Simulation summary

Task: estimate the PBEsol (on a learned potential's structures, which DFT didn't relax again where its forces were small, with any size correction from that potential's own relaxations) result for Sr2TiGeO6 (Fm-3m) (ion: H, by: interstitial, directions: 3).
Answer: 3D migration barrier of interstitial H 0.25 eV